Simulation summary

crystal  method  remark  segregation energy relative to the same defect in bulk Al3Sc (negative = favourable) [eV]
diffusion of the pair of substitutional In and a vacancy on Al sites along the Σ5 (310)[001] symmetric tilt grain boundary in L12 Al3Sc  RPBE  not checked against measurements  -1.15